Calculated properties

Q: What does r²SCAN on HSE06 geometries give for the Cl–Ta complex (ClO–TaZr) in monoclinic ZrO2 in P21/c (charge +1, spin 1/2, on the O site with 3 Zr at a mean 2.09 Å, about C1 symmetry, nucleus: Zr with 7 O at 2.04 to 2.25 Å, 3.34 Å from the atom with the most spin) (remark: not checked against measurements)?
A: The quadrupolar coupling constant of ⁹¹Zr is -27.1 MHz.

Task: estimate the DFT-HSE06 result for the Sc–H complex (Sc_Hf–H_i) in ordered Hf0.5Zr0.5O2 in Pc (polar orthorhombic phase, Hf and Zr in alternate (001) planes, charge -1, spin 1/2, about C1 symmetry, nucleus: Zr with 7 O at 2.04 to 2.29 Å, 3.55 Å from the atom with the most spin) (remark: not checked against measurements; this charge is never the stable one).
Answer: quadrupolar coupling constant of ⁹¹Zr 20.7 MHz and asymmetry parameter of the electric-field-gradient (EFG) tensor 0.71